With r2SCAN with semicore states, we obtain for an O atom (bonded to 1 In and 3 Zn at 1.90 to 2.15 Å) in a-InGaZnO4 (low density, 4.75 g/cc) (defect-free, quenched sample 2) (remark: such values missed their lab check; a learned potential made the glass) a ¹⁷O quadrupole coupling constant (C_Q) of 1.39 MHz.